{"formula": "NiCoSi4", "sg": "Pmmn, No. 59", "case": "Al on the Co site, 1 in 4", "xc": "WC", "remark": "doubtful: it includes the strain energy of another functional's geometry", "substitution energy [eV]": 3.77}
{"formula": "SnGe2", "sg": "I-4m2, No. 119", "xc": "DFT-PBEsol", "density of states within about 0.2 eV of the Fermi level [states/eV per atom]": 0.069}
{"formula": "Sn4AgAu2", "sg": "R-3m, No. 166", "case": "(10-11) facet, 3.9 Å film", "xc": "PET-MAD-S 1.6 (machine-learned potential)", "surface energy [J/m2]": 0.45}
{"formula": "Y8C2BiSb3", "sg": "Amm2, No. 38", "xc": "hybrid DFT (HSE06)", "volume [Å³/atom]": 25.8}
{"formula": "CdBe2HgTe4", "sg": "I-42m", "xc": "vdW-DF2", "transverse speed of sound in a polycrystal [km/s]": 1.800, "elastic Debye temperature [K]": 189.6}
{"formula": "Co3Ru6Mo", "sg": "P3m1, No. 156", "xc": "OFR2", "remark": "doubtful: it includes the strain energy of another functional's geometry", "formation energy [eV/atom]": 0.12}
{"formula": "NiCo3Fe3", "sg": "I4mm, No. 107", "case": "(110) facet, 6.9 Å film", "xc": "r²SCAN+rVV10", "remark": "doubtful: it includes the strain energy of another functional's geometry", "surface energy [J/m2]": 2.82}
{"formula": "Zr5Te4", "sg": "I4/m, No. 87", "case": "Sb on the Zr site (12-fold site), 1 in 15", "xc": "DFT (r2SCAN)", "lattice constant a [Å]": 10.99, "lattice constant c [Å]": 3.773, "mean distance from the doped site to its 12 nearest neighbours [Å]": 3.199, "change in volume per atom [%]": -0.483}
{"formula": "WSTe", "sg": "Pmma, No. 51", "case": "two-dimensional structure, 2 layers", "xc": "HSE12", "calculated smallest direct gap [eV]": 1.852}
{"formula": "SnLa2BaO6", "sg": "P21/c, No. 14", "case": "(001) facet, 17.4 Å film", "xc": "DFT-PBEsol", "ionization potential [eV]": 3.93}
{"formula": "VHfF6", "sg": "Fm-3m, No. 225", "xc": "DFT (r2SCAN)", "calculated widest gap near the Fermi level [eV]": 2.393, "calculated gap between filled and empty levels [eV]": 2.393}
{"formula": "CaSrNCl", "sg": "R3m, No. 160", "case": "(11-20) facet, 11.2 Å film", "xc": "SCAN+rVV10", "electron affinity [eV]": 1.48}